Computed values

At the hybrid DFT (HSE06) level, Mg6S4SeTe [#8] shows a theoretical E_gap of 3.86 eV. According to HSE12s+SOC, W6PtAg [Pm-3] has a theoretical E_gap of 0.00 eV.